Simulation summary

According to r²SCAN with spin–orbit coupling, tetragonal KMnBr2F (P4/mmm, No. 123) has a MCA constant of 0.23 MJ/m³ and a magnetocrystalline energy of 0.17 meV per magnetic atom.
According to r²SCAN+U, rhombohedral MgTi2(PO4)3 (R-3c, No. 167) has a me* (∥ ab) of 47 m₀ and an electron mass parallel to the c-axis of 6.5 m₀.